single Ag adatom on Si(111), with one CH3 on each top Si atom, adsorbed without reacting with the surface
functional: HSE06+D3(BJ)//r²SCAN+rVV10
remark: the same calculation in r2SCAN+rVV10 missed its lab check
energy required to remove the adatom from the surface to vacuum as a free atom: 0.25 eV

Sn adatom on bare TiN(100), adsorbed without reacting with the surface
functional: r²SCAN+rVV10
remark: this method missed its lab check
energy required to remove the adatom from the surface to vacuum as a free atom: 3.01 eV

single In adatom on a free monolayer of MoS2, with one top S in 16 missing, adsorbed without reacting with the surface
functional: HSE06+D3(BJ)//r²SCAN+rVV10
remark: the same calculation in r2SCAN+rVV10 missed its lab check; the program warned about an electronic state
energy required to remove the adatom from the surface to vacuum as a free atom: 3.02 eV